According to GGA-PBEsol, manganese selenide (MnSe) in No. 63 (lattice fixed to that of TiSe) has a net magnetic moment μ of 1.83 μB per atom.
According to vdW-DF2, Co2Ni2Cu3 in No. 44 (external pressure of 16 GPa) has a net magnetic moment μ of 0.53 μB per atom.